DFT results

DD-RSH-CAM with spin-orbit coupling run on tetragonal SrHfO3 finished: calculated band gap = 7.00 eV [experiment: SrHfO3 (cubic perovskite, Pm-3m): band gap = 6.1 eV]
r2SCAN run on Cu1 Fe3 Pt4 (space group No. 123) finished: density = 15.18 g/cm³, energy above competing phases = 14 meV/atom, cohesive energy = 5.40 eV/atom, states at Fermi level = 0.51 per eV per atom
PBEsol run on Cu1 Ga4 Pt1 (space group No. 123) finished: shear modulus = 31 GPa, Young's modulus = 85 GPa
r2SCAN run on Ga6 Mn5 (space group No. 12) finished: density = 6.96 g/cm³, energy above competing phases = 40 meV/atom, cohesive energy = 3.20 eV/atom, states at Fermi level = 0.47 per eV per atom
r2SCAN run on YC (space group C2/m) finished: phonon-limited resistivity at 300 K along the best direction = 45.52 μΩ cm
Boltzmann equation in the hybrid HSE06 run on Bi4ZnO9 (space group P2/c) finished: share of the lattice thermal conductivity that is tunnelling between modes at 300 K by the Boltzmann equation in HSE06 = 27.80 %, ratio of the lattice thermal conductivity in HSE06 at 300 K in the best direction to that in the worst = 1.38, lattice thermal conductivity in HSE06 at 300 K in the worst direction = 1.29 W/(m K), mean width of the phonons, as a share of their frequency, in HSE06 at 300 K = 3.5 %, mean lattice thermal conductivity at 300 K by the Boltzmann equation in HSE06 = 1.53 W/(m K)
Boltzmann equation in the hybrid HSE06 run on Te4 Tl1 Y1 (space group No. 125) finished: share of the lattice thermal conductivity that is tunnelling between modes at 300 K by the Boltzmann equation in HSE06 = 16.09 %, ratio of the best direction's lattice thermal conductivity to the worst's at 300 K by the Boltzmann equation in HSE06 = 3.39, lattice thermal conductivity in HSE06 at 300 K in the worst direction = 0.225 W/(m K), mean width of the phonons, as a share of their frequency, at 300 K by the Boltzmann equation in HSE06 = 4.30 %, mean lattice thermal conductivity at 300 K by the Boltzmann equation in HSE06 = 0.58 W/(m K)
Boltzmann equation in the hybrid HSE06 run on Ca1 H6 Ru1 Tb1 (space group No. 216) (remark: without scattering by electrons; metallic, and in good metals electrons carry most of the heat; the lattice part leaves out scattering by electrons, so may be too high) finished: ratio of the best direction's lattice thermal conductivity to the worst's at 300 K by the Boltzmann equation in HSE06 = 1.00, lattice thermal conductivity in its worst direction at 300 K by the Boltzmann equation in HSE06 = 5.36 W/(m K), mean lattice thermal conductivity in HSE06 at 300 K = 5.4 W/(m K)
r2SCAN run on Li2Mn3O7 (space group P-1) finished: density = 4.12 g/cm³, energy above competing phases = 17 meV/atom, cohesive energy = 4.86 eV/atom
HSE06+D3 run on kesterite Ag2ZnSiS4 finished: volume = 20.1 Å³ per atom
DD-r2SCANH with spin-orbit coupling run on Nb1 O5 V1 (space group No. 129) finished: calculated band gap = 3.70 eV
r2SCAN run on Sn3 Te3 Y10 (space group No. 189) finished: formation energy = -0.99 eV per atom
r2SCAN with independent particles and HSE06's gap, at long wavelengths run on Cd1 Cu2 O4 (space group No. 88) finished: long-wave birefringence by independent particles = 0.594, long-wave refractive index by independent particles = 2.80
r2SCAN+U run on Ge3 Ni2 O8 (space group No. 166) finished: volume = 10.8 Å³ per atom
r2SCAN run on Ni3 Pd4 (space group No. 166) finished: calculated band gap = 0.00 eV
DD-r2SCANH with spin-orbit coupling run on Cd1 Mg1 P4 Sn2 (space group No. 82) finished: excess of the least direct gap over the band gap by DD-r2SCANH = 0.00 eV
r2SCAN+U run on Cu1 Mg1 O7 P2 (space group No. 2) finished: shear modulus = 64 GPa, Young's modulus = 163 GPa
HSE06 run on O5 P1 Sb1 (space group No. 19), temperature: 300 finished: lattice thermal conductivity along c at 300 K by the Boltzmann equation in HSE06 = 4.69 W/(m K)
r2SCAN+rVV10 run on Ag3 P2 Rb3 (space group No. 166) finished: density = 4.78 g/cm³, energy above competing phases = -39 meV/atom, cohesive energy = 2.77 eV/atom
r2SCAN+rVV10 run on Ag3 As1 Se4 (space group No. 31), no spin finished: volume = 24.6 Å³ per atom
linear response in PBEsol run on C1 Hg2 Th3 (space group No. 59) finished: electron-phonon coupling λ = 0.51
r2SCAN run on Li1 Mg1 Pd1 Sn1 (space group No. 216) finished: formation energy = -0.59 eV per atom
r2SCAN run on Al1 P1 S1 Zn1 (space group No. 160), no spin finished: volume = 20.1 Å³ per atom
r2SCAN+rVV10 run on As3 Ni4 Sn1 (space group No. 44) finished: volume = 14.5 Å³ per atom